DFT results

| crystal | case | method | remark | result |
|---|---|---|---|---|
| wz-Al0.75Sc0.25N with a cation-site Ga concentration of 16.7% | (0001) film, +2% biaxial strain, one Al28Sc12Ga8N48 SQS | GGA-PBEsol | not checked against measurements | a-axis lattice constant 3.297 angstrom; c lattice parameter 4.937 angstrom |
| gadolinium-doped ZrO2 in the polar Pca2_1 phase, Gd on 12.5% of cation sites with compensating V_O on 3.12% of O sites | 0 GPa, Zr28Gd4O62 quasirandom supercell, single configuration | LDA | not checked against measurements; a more distorted form of the stress-free polar phase is lower | a-axis lattice constant 5.228 angstrom; unit-cell dimension along the b axis 5.064 angstrom; c lattice parameter 5.114 angstrom |
| polar orthorhombic (Pca21) ZrO2 with N on 3.12% of the anion sites and F on 3.12% of the anion sites | stress-free, Zr32O60N2F2 cell | GGA-PBEsol | not checked against measurements | a-axis lattice constant 5.258 angstrom; unit-cell dimension along the b axis 5.058 angstrom; c lattice parameter 5.086 angstrom |
| perovskite SrTiO3 | (111) film clamped to the lattice of SrVO3, space group P-1, pseudocubic axes a ≤ b ≤ c | GGA-PBEsol | not checked against measurements | a-axis lattice constant 3.846 angstrom; length of lattice vector b 3.858 angstrom; unit cell parameter c 3.863 angstrom; V_cell/Z 57.28 Å3; average bond angle at the anions bridging octahedra 169.5 °; largest cell-angle deviation Δθ_max from 90° 1.5 ° |
| Mg-Ta co-doped h-BN-like AlN (8.33% Mg, 4.17% Ta of cation sites), constrained to be planar | 0 GPa, Al42Mg4Ta2N48 quasirandom supercell, single configuration | r²SCAN | not checked against measurements | a-axis lattice constant 3.331 angstrom; c lattice parameter 4.174 angstrom |
| magnesium- and hafnium-codoped wurtzite AlN, with 25% and 25% of cation sites occupied, respectively | 0 GPa, Al24Mg12Hf12N48 quasirandom supercell, single configuration | HSE | not checked against measurements | a-axis lattice constant 3.326 angstrom; c lattice parameter 4.987 angstrom |
| Zr-doped rutile TiO2 (1 Zr replacing Ti in 16 formula units) | stress-free, space group Fmmm, the ideal rutile cell's axes a ≤ b | LDA | not checked against measurements | a-axis lattice constant 4.567 angstrom; length of lattice vector b 4.567 angstrom; unit cell parameter c 2.940 angstrom; V_cell/Z 30.67 Å3; largest cell-angle deviation Δθ_max from 90° 0.1 ° |
| rocksalt-structured Al0.75Sc0.25N with substitutional Y at a cation fraction of 4.17% | 0 GPa, Al34Sc12Y2N48 quasirandom supercell, single configuration | GGA-PBEsol | not checked against measurements | a-axis lattice constant 4.216 angstrom |
| layered hexagonal (held flat) Al0.67Sc0.33N with In on 2.08% of the cation sites | stress-free, one quasi-random Al31Sc16InN48 cell | GGA-PBEsol | not checked against measurements | a-axis lattice constant 3.444 angstrom; c lattice parameter 4.282 angstrom |
| Ruddlesden-Popper-type Sr2TiO4 with lead substituting for 2 of the strontium atoms in 4 formula units | lowest arrangement found, stress-free, space group P-1, the ideal Ruddlesden-Popper cell's axes a ≤ b | r²SCAN+rVV10 | not checked against measurements | a-axis lattice constant 3.879 angstrom; length of lattice vector b 3.904 angstrom; unit cell parameter c 12.635 angstrom; V_cell/Z 95.63 Å3; average bond angle at the anions bridging octahedra 175.5 °; largest cell-angle deviation Δθ_max from 90° 1.7 ° |
| rock salt Al0.83Sc0.17N with compensating vacancies on 2.08% of the cation sites and compensating vacancies on 2.08% of the N sites | stress-free, one quasi-random Al39Sc8N47 cell | r²SCAN+rVV10 | - | a-axis lattice constant 4.135 angstrom |
| layered hexagonal (held flat) AlN with Sc on 16.7% of the cation sites | clamped to the wurtzite phase's (0001) plane at +1% biaxial strain, one quasi-random Al40Sc8N48 cell | LDA | not checked against measurements | a-axis lattice constant 3.194 angstrom; c lattice parameter 4.338 angstrom |